First-principles data

SrZn$_{3}$Sb$_{3}$ (space group #176) by r2SCAN+rVV10 → resistivity times mean free path along worst axis 57.1 ×10⁻¹⁶ Ω m²
YbNiIn2 (space group Cmcm) by DFT (r2SCAN) → resistivity times mean free path along worst axis 15.5 ×10⁻¹⁶ Ω m²
Fe$_{2}$AuAl (space group #139) by DFT (r2SCAN) → resistivity times mean free path along worst axis 12.3 ×10⁻¹⁶ Ω m², spin polarisation of current 54 %
CeCoGa (space group #12) by DFT (r2SCAN) → resistivity times mean free path along worst axis 32.5 ×10⁻¹⁶ Ω m²
Hf$_{3}$CoRh$_{2}$ (space group #123) by DFT (r2SCAN) → resistivity times mean free path along worst axis 48.6 ×10⁻¹⁶ Ω m²
Ca$_{8}$RhSn$_{2}$ (space group #12) by DFT (r2SCAN) → resistivity times mean free path along worst axis 86.9 ×10⁻¹⁶ Ω m²
Pt$_{3}$Bi$_{2}$S$_{2}$ (space group #12) by DFT (r2SCAN) → resistivity times mean free path along worst axis 48.1 ×10⁻¹⁶ Ω m²
Mg$_{8}$SnBi$_{2}$ (space group #12) by DFT (r2SCAN) → resistivity times mean free path along worst axis 22.4 ×10⁻¹⁶ Ω m²
Mn$_{2}$Pd$_{9}$Al (space group #123) by DFT (r2SCAN) → resistivity times mean free path along worst axis 22.5 ×10⁻¹⁶ Ω m²
Sr$_{3}$Ir$_{7}$Zn$_{2}$ (space group #166) by DFT (r2SCAN) → resistivity times mean free path along worst axis 107 ×10⁻¹⁶ Ω m², spin polarisation of current 21 %
LaNi$_{2}$Cu$_{3}$ (space group #191) by DFT (r2SCAN) → resistivity times mean free path along worst axis 19.9 ×10⁻¹⁶ Ω m²
Zr4Mo2Sn3C3 (space group C2/c) by DFT (r2SCAN) → resistivity times mean free path along worst axis 44.2 ×10⁻¹⁶ Ω m²
Pd$_{6}$SiAs$_{2}$ (space group #189) by DFT (r2SCAN) → resistivity times mean free path along worst axis 18.1 ×10⁻¹⁶ Ω m²
Sc3AgC (space group I4/mcm) by DFT (r2SCAN) → resistivity times mean free path along worst axis 23.7 ×10⁻¹⁶ Ω m², spin polarisation of current 6 %
Zr$_{4}$Zn$_{2}$In (space group #9) by DFT (r2SCAN) → resistivity times mean free path along worst axis 79.7 ×10⁻¹⁶ Ω m²
MnPt5 (space group P4/mmm) by DFT (r2SCAN) → resistivity times mean free path along worst axis 18.4 ×10⁻¹⁶ Ω m²
Hf2Ti4Al3N3 (space group C2/c) by DFT (r2SCAN) → resistivity times mean free path along worst axis 28.9 ×10⁻¹⁶ Ω m²
Sc$_{4}$AsS$_{4}$ (space group #87) by DFT (r2SCAN) → resistivity times mean free path along worst axis 31.7 ×10⁻¹⁶ Ω m²
RhSbTe (space group #14) by DFT (r2SCAN) → resistivity times mean free path along worst axis 121 ×10⁻¹⁶ Ω m²
MgPd$_{5}$Sb (space group #123) by DFT (r2SCAN) → resistivity times mean free path along worst axis 20.7 ×10⁻¹⁶ Ω m²
CsTlAgCl$_{4}$ (space group #63) by r2SCAN+rVV10 → resistivity times mean free path along worst axis 528 ×10⁻¹⁶ Ω m²
Co$_{2}$Ni$_{9}$Ir (space group #123) by DFT (r2SCAN) → resistivity times mean free path along worst axis 7.89 ×10⁻¹⁶ Ω m², spin polarisation of current 53 %
La3Pt2Si3 (space group Cmcm) by DFT (r2SCAN) → resistivity times mean free path along worst axis 76.3 ×10⁻¹⁶ Ω m²
MgAg$_{6}$In$_{2}$ (space group #136) by DFT (r2SCAN) → resistivity times mean free path along worst axis 12.1 ×10⁻¹⁶ Ω m²
HfRhPtGa (space group #119) by DFT (r2SCAN) → resistivity times mean free path along worst axis 67.5 ×10⁻¹⁶ Ω m²
Y$_{3}$Te$_{4}$ (space group #55) by r2SCAN+rVV10 → resistivity times mean free path along worst axis 94.7 ×10⁻¹⁶ Ω m²
La$_{6}$FeAg$_{2}$ (space group #14) by DFT (r2SCAN) → resistivity times mean free path along worst axis 32.6 ×10⁻¹⁶ Ω m²
V$_{3}$GaCN (space group #164) by DFT (r2SCAN) → resistivity times mean free path along worst axis 82.0 ×10⁻¹⁶ Ω m²
Ti3Ni12Si (space group P4/mmm) by DFT (r2SCAN) → resistivity times mean free path along worst axis 162 ×10⁻¹⁶ Ω m²
Cu$_{4}$ZnSi (space group #63) by DFT (r2SCAN) → resistivity times mean free path along worst axis 14.1 ×10⁻¹⁶ Ω m²
Sr$_{4}$PdPt$_{3}$ (space group #25) by DFT (r2SCAN) → resistivity times mean free path along worst axis 250 ×10⁻¹⁶ Ω m²
CaCu$_{2}$ZnSi (space group #44) by DFT (r2SCAN) → resistivity times mean free path along worst axis 16.8 ×10⁻¹⁶ Ω m²